compound & space group & case & functional & remark & result \\
\hline
gas-phase reaction ZrCl4(CO) → ZrCl4 + CO & - & - & PBE0-D3(BJ) & - & length of the Zr-C bond to the dissociating ligand before dissociation 2.576 Å; total Wiberg-Mayer bond order to the leaving ligand 0.28; relaxed force constant of the dissociating bond 37 N/m; atoms-in-molecules (AIM) charge on the leaving ligand in the reactant 0.01 e; vertical electronic dissociation energy (unrelaxed fragments) 44 kJ mol⁻¹ \\
clean W(110) & - & ordered monolayer of the sulfonic acid C12H26O3S (R-SO3H → RSO3* + ½ H2, R = dodecyl) & BEEF-vdW on rev-vdW-DF2 geometries & not checked against measurements; a small difference, which magnifies errors & incremental reaction energy per added molecule (3.54 → 4.04 nm⁻², negative if exothermic) -3.1 eV; incremental reaction energy per added molecule (4.04 → 4.72 nm⁻², negative if exothermic) -2.8 eV \\
α-Al₂O₃(0001) (hydroxylated, bridging OH: 15.3 nm⁻²) & - & band of the O-H stretch of hydrogen-bonded OH bonded to two Al (one mode per cell) at the reacting site before the step O-H* + SiMe3Cl → O-SiMe3* + HCl, cell covering 1.4 square nanometres & HSE06-D3(BJ) & not checked against measurements & IR band intensity per simulation cell (electric field along the surface normal) 0.4 km/mol \\
Ca₂MgPd₂ & #71 & r2SCAN-relaxed structure, a < b < c & PBEsol + Boltzmann transport with a constant mean free path & the same calculation in r2SCAN missed its lab check; the mean Hall coefficient's sign depends on the scattering that is assumed & nH(295 K) from the magnitude of the mean Hall coefficient 6.92 ×10²² cm⁻³; Hall-effect mobility at 295 K per nm of carrier mean free path 0.620 cm2/V·s \\
aqueous complexation reaction [Ga(H₂O)₆]³⁺ + C₆H₄NO₂⁻ = [Ga(C₆H₄NO₂)(H₂O)₄]²⁺ + 2 H₂O & - & ligand, in any protonation state: picolinate & ωB97M-V/C-PCM//B3LYP-D4 with no outer waters & the same calculation in ωB97M-V/SMD missed its lab check & log K for binding at 25 °C 28.5 \\
gas-phase dissociation Rh(hfac)(CO) → Rh(CO) + hfac & - & hfac: hexafluoroacetylacetonato & ωB97M-V//ωB97X-D3(BJ) & not checked against measurements & dissociation energy at 0 K 3.58 eV \\
dissociative (e,2e) ionization of gas-phase HfO(OH)₂ to OH⁺ and neutral HfO(OH) & - & - & PBE0-D3(BJ)//ωB97X-D3(BJ) & not checked against measurements & thermodynamic threshold energy at 0 K 17.92 eV \\
CaCd2 & P63/mmc & r2SCAN structure & HSE06 & - & ρ₀λ product along a (constant mean free path approximation) 19.1 ×10⁻¹⁶ Ω m²; resistivity–mean free path product for transport along c, constant-λ approximation 19.2 ×10⁻¹⁶ Ω m²; product of bulk resistivity and electron mean free path ρ0λ (constant λ, conductivity averaged over directions) 19.1 ×10⁻¹⁶ Ω m² \\